First-principles data

## RbTlO (space group C2/m)
hybrid DFT (HSE06) results
calculated smallest direct gap: 2.478 eV

## TlF₃ (space group Pnma)
hybrid DFT (HSE06) results
calculated smallest direct gap: 3.375 eV

## HfTiSSe₃ (space group Pm), 2D form, 2 layers
HSE06+D3(BJ) results
remark: doubtful
calculated smallest direct gap: 0.713 eV

## pucherite (BiVO₄), (010) surface plane, 5.9 Å film
hybrid DFT (HSE06) results
calculated smallest direct gap: 4.181 eV